At the GGA-PBEsol level, a Fe-on-Pd substitution (site 2 of 2) in trigonal Pd3 Pt1 Te8 [P-3m1] (1 in 9) shows a substitution energy of 0.76 eV.

According to HSE, a Sn-on-Ti substitution (site 2 of 3) in trigonal Ga2 N2 Ta1 Ti3 [P3m1] (1 in 12) has a substitution energy of 4.82 eV.

At the LDA level, a Ge-on-Al substitution in cubic Al2 Cu1 Ru1 [Fm-3m] (1 in 16) shows a substitution energy of 1.19 eV.

According to TM, a W-on-Pt substitution in fluorite-type PtAl2 [Fm-3m] (1 in 8) has a substitution energy of 4.83 eV.

According to r²SCAN, a Cd-on-Sn substitution in hexagonal Sn3 Ti5 [P6_3/mcm] (1 in 12) has a substitution energy of 1.41 eV.

At the r2SCAN+rVV10 level, a Pb-on-In substitution in tetragonal AgInS2 (1 in 8) shows a substitution energy of 1.62 eV.

At the PET-MAD-S 1.6 (machine-learned potential) level, K substituting for Rb (8-fold site) in Rb4CdCl6 [R-3c] (1 in 16) shows a substitution energy of 0.08 eV.

At the GGA-PBEsol level, Nb substituting for In in chalcopyrite CuInS2 [I-42d] (1 in 8) shows a substitution energy of 0.63 eV.

At the HSE level, a Zn-on-Ni substitution (11-fold site) in hexagonal As4 Ca1 Ni6 [P-6m2] (1 in 18) shows a substitution energy of 0.67 eV.

At the optB88-vdW level, Pt substituting for Ir in Y2IrPd3Ga4 [P-4m2] (1 in 4) (remark: doubtful: it includes the strain energy of another functional's geometry) shows a substitution energy of -0.48 eV.

At the r²SCAN level, a Pt-on-Ir substitution in rutile-type IrO2 (1 in 8) shows a substitution energy of 1.13 eV.

At the PET-MAD-S 1.6 (machine-learned potential) level, a Na-on-Mg substitution (site 2 of 3) in trigonal Cd3 Mg3 Se2 Te4 [P3m1] (1 in 9) shows a substitution energy of 1.08 eV.

According to GGA-PBEsol, an As-on-P substitution (9-fold site) in hexagonal Mn3 P4 Ru3 Zn1 [P-6m2] (1 in 12) has a substitution energy of 1.03 eV.

According to rev-vdW-DF2, a B-on-C substitution in rhombohedral C1 Hf2 Mg1 [R-3m] (1 in 13) (remark: doubtful: it includes the strain energy of another functional's geometry) has a substitution energy of 0.85 eV.

According to LDA, a Br-on-S substitution (site 6 of 10) in trigonal S10 Sn2 Ti2 Zr1 [P3m1] (1 in 30) (remark: doubtful: it includes the strain energy of another functional's geometry) has a substitution energy of -0.09 eV.

At the vdW-DF-C09 level, a Ge-on-In substitution (site 1 of 3) in tetragonal Al1 In6 Sb7 [I-4m2] (1 in 12) (remark: doubtful: it includes the strain energy of another functional's geometry) shows a substitution energy of 0.83 eV.